1. Ag-Zn-Al compound AgZn2Al (space group Pmm2, orthorhombic): r2SCAN CIELAB lightness L* 91, redness (a*) -1, CIE b* -1, colour coordinate C* (CIELAB) 1
2. CmSi2 (space group I41/amd): r2SCAN CIELAB lightness L* 79, redness (a*) 3, CIE b* 5, colour coordinate C* (CIELAB) 6
3. Sr-Ag-Zn compound SrAg2Zn4 (space group I4/mmm, tetragonal): r2SCAN CIELAB lightness L* 78, redness (a*) 2, CIE b* -6, colour coordinate C* (CIELAB) 6
4. Y2CTe (space group R3m, rhombohedral): r2SCAN CIELAB lightness L* 63, redness (a*) 9, CIE b* -1, colour coordinate C* (CIELAB) 9
5. Zr2SeS2 (space group C2/m, monoclinic): r2SCAN CIELAB lightness L* 58, redness (a*) 15, CIE b* 7, colour coordinate C* (CIELAB) 16
6. Rh-In compound RhIn3 (space group Pnma, orthorhombic): r2SCAN CIELAB lightness L* 79, redness (a*) 0.00, CIE b* 2, colour coordinate C* (CIELAB) 2
7. calcium nickel iridium boride Ca3Ni6IrB2 (space group R-3m, rhombohedral): r2SCAN CIELAB lightness L* 78, redness (a*) 3, CIE b* 4, colour coordinate C* (CIELAB) 5
8. Ni-Ir compound NiIr (space group R-3m, rhombohedral): r2SCAN CIELAB lightness L* 88, redness (a*) 1, CIE b* 1, colour coordinate C* (CIELAB) 1
9. Sc2HfCu (space group P4/mmm): r2SCAN CIELAB lightness L* 76, redness (a*) 4, CIE b* 5, colour coordinate C* (CIELAB) 6
10. Ba-Au-In-Sn compound BaAuIn2Sn (space group I4mm, tetragonal): r2SCAN CIELAB lightness L* 81, redness (a*) 4, CIE b* -2, colour coordinate C* (CIELAB) 4
11. Ta-Ni-Ru compound Ta6NiRu (space group Pm-3, cubic): r2SCAN CIELAB lightness L* 85, redness (a*) 1, CIE b* 1, colour coordinate C* (CIELAB) 1
12. Pt-Au-Ga compound Pt3Au2Ga8 (space group Cmmm, orthorhombic): r2SCAN CIELAB lightness L* 83, redness (a*) -1, CIE b* 3, colour coordinate C* (CIELAB) 3